Computed values

HSE06 run on wurtzite AlN (P6_3mc, no. 186), palladium-on-aluminum substitution (Pd(Al)), charge +2, spin 1/2, about Cs symmetry, nucleus: Al with 4 N at 1.86 to 1.90 Å, 3.21 Å from the atom with the most spin, mean of 2 alike (remark: the isotropic part lacks core polarization) finished: ²⁷Al principal hyperfine constant Aii (smallest in magnitude) = -1.16 MHz, aluminum-27 A-tensor principal value ranked second by magnitude = -5.98 MHz, largest-magnitude principal component of A(²⁷Al) = -6.06 MHz
HSE06 run on α-Al2O3, lithium-on-aluminum substitution (Li(Al)), charge -1, spin 1/2, about C1 symmetry, nucleus: Al with 6 O at 1.83 to 1.97 Å, 1.87 Å from the atom with the most spin (remark: the isotropic part lacks core polarization) finished: ²⁷Al principal hyperfine constant Aii (smallest in magnitude) = -21.9 MHz, aluminum-27 A-tensor principal value ranked second by magnitude = -25.0 MHz, largest-magnitude principal component of A(²⁷Al) = -25.8 MHz